formula  symmetry  case  theory  lowest optical phonon at the zone centre (negative if imaginary) [cm⁻¹]  mean electronic relative permittivity  long-wavelength refractive index (mean over directions)  birefringence (extraordinary less ordinary index)
ordered Mg₀.₅Zn₀.₅O  R3̄m  +2% axial strain along [0001] at fixed cross-section  DFT (PBEsol)  98.27  4.162  2.040  -0.029